DFT results

SevenNet-0+D3(BJ) (machine-learned potential) run on RbK4CuSb2 (space group R-3m) (remark: without LO-TO splitting) finished: ω_max(Γ) = 244 cm⁻¹
r2SCAN run on MgPd2Sb (space group Fm-3m) finished: ΔEf = -0.60 eV per atom
PBEsol run on Zn3STe2 (space group P-3m1) finished: mean atomic volume = 20.3 Å³/atom
PET-OMAD-S (machine-learned potential) run on Ge4TeSe3 (space group R3m) finished: mean atomic volume = 23.5 Å³/atom
r2SCAN run on AgIn2BiS2 (space group I-4m2) finished: mean atomic volume = 28.8 Å³/atom
MACE-MPA-0+D3(BJ) (machine-learned potential) run on SnO2 (space group Cc) finished: ΔEf = -1.48 eV per atom; vs experiment: SnO2 (tetragonal, P42/mnm): formation enthalpy -577.63 kJ/mol (298 K)
PBEsol run on SrCa2Sb2 (space group P-3m1) finished: ΔEf = -1.04 eV per atom
MACE-MPA-0 (machine-learned potential) run on NiWF6 (space group R-3) finished: lowest q = 0 optical phonon frequency ν_opt (minus sign if imaginary) = 78.23 cm⁻¹
r2SCAN run on Sc3Au2Rh (space group P4/mmm) finished: ΔEf = -0.93 eV per atom
PBEsol run on NbMoCN (space group R3m), under 10 GPa pressure (remark: without LO-TO splitting) finished: ω_max(Γ) = 741 cm⁻¹
PET-OMat-S (machine-learned potential) run on Na2CuTaS4 (space group I-42m) finished: bulk elastic modulus = 37 GPa
DD-r2SCANH run on LiInSeS (space group I2_12_12_1) finished: calculated direct band gap = 3.541 eV
r2SCAN run on Sc2PbTiO6 (space group R3) finished: low-frequency dielectric constant = 30.3
AM05 run on WRh3 (space group Pm-3m) finished: bulk elastic modulus = 331 GPa
PBEsol run on SrMgAu2Si2 (space group P-3m1) (remark: without LO-TO splitting) finished: ω_max(Γ) = 282 cm⁻¹
r2SCAN run on GeSe2 (space group I4/mcm) finished: D(E) averaged from about 0.2 eV below to about 0.2 eV above EF = 0.053 states/eV per atom
PET-MAD-S 1.6 (machine-learned potential) run on CsKZrF6 (space group P312) finished: ΔEf = -3.68 eV per atom
MACE-MPA-0 (machine-learned potential) run on Co2PdSn4 (space group R-3m) finished: mean atomic volume = 19.4 Å³/atom
HSEsol run on BaCaMgTe3 (space group Cmcm), +3% (100) biaxial strain, out-of-plane dimension fixed finished: calculated direct band gap = 2.413 eV
HSE06 run on MoTiSiC3 (space group P3m1) finished: ΔEf = 0.12 eV per atom
WC+SOC run on SrPt3Cu2 (space group P6/mmm) (remark: doubtful) finished: D(E) averaged from about 0.2 eV below to about 0.2 eV above EF = 0.576 states/eV per atom
HSE06+BSE run on WO2Cl2 (space group Pmc2_1) finished: ground-state direct-exciton binding energy = 0.979 eV, energy of the first bright exciton = 2.640 eV
revPBE0 run on MgO (space group Cmc2_1) finished: calculated electronic band gap = 5.97 eV; vs experiment: MgO (magnesia, Fm-3m): band gap 7.8 eV
HSE06 run on La6InAgZn4 (space group I4/mmm) finished: calculated electronic band gap = 0.00 eV
TM run on NbWB (space group Cmcm) finished: D(E) averaged from about 0.2 eV below to about 0.2 eV above EF = 0.315 states/eV per atom
r2SCAN+rVV10 run on Pb4Te4SeS (space group P2/m) finished: mean atomic volume = 31.0 Å³/atom
r2SCAN run on CsRbLi2Te2 (space group P4mm) finished: ρ = 3.936 g/cm³, average distance from each atom to its closest neighbor = 3.171 Å, lattice parameter a = 5.011 Å, lattice parameter c = 8.188 Å, mean Te-site bond distance (CN = 4) = 2.902 Å
MACE-MPA-0 (machine-learned potential) run on Na3ReO4 (space group I-42m) finished: C44 = 11.67 GPa, VRH Poisson's ratio = 0.318, isotropic aggregate VP = 3.782 km/s, shear sound speed (polycrystalline) = 1.955 km/s, Debye characteristic temperature from elastic data = 266.1 K
optB86b-vdW run on Ba4ZnCd (space group Cmmm), (001) biaxial strain, ε = -4.5% finished: calculated electronic band gap = 0.00 eV
PET-OMAD-S (machine-learned potential) run on BaAuAl6 (space group P4/mmm) finished: ΔEf = -0.29 eV per atom
DD-RSH-CAM run on c-Zr3N4 (space group I-43d), +1% biaxial strain in the (110) plane, other dimensions held finished: calculated electronic band gap = 1.54 eV; vs experiment: unstrained Zr3N4 (cubic (c-Zr3N4), I-43d): band gap 1.6 eV
PET-OMAD-S+D3(BJ) (machine-learned potential) run on As2SSe2 (space group C2/m) finished: ΔEf = -0.16 eV per atom